Simulation summary

DFT-PBEsol run on SiO2(101) (α-cristobalite, 4.9 single silanols/nm²), band of the C-C stretch of CH3 bonded to C (mixed with the rock of CH3 bonded to C; skeletal bend at C bonded to three C and O; the higher in wavenumber of 2 such; 2 modes per cell) at the reacting site after the step O-HfCl3* + tBuOH → O-HfCl2(OtBu)* + HCl (earlier: HfCl4 binds at O-H and loses Cl as HCl), supercell cross-section 1.6 nm² (remark: not checked against measurements; the product may have lower forms; rough, from few k-points) finished: IR intensity per cell summed over both in-plane directions = 34 km/mol
ωB97M-V//r²SCAN+rVV10 run on CO adsorbed on Si(111), with one OH on each top Si atom, coverage 0.87 per nm², intact (remark: not checked against measurements; an idealized termination) finished: adsorption energy, defined as E(adsorbate/surface) − E(surface) − E(free adsorbate) = -0.21 eV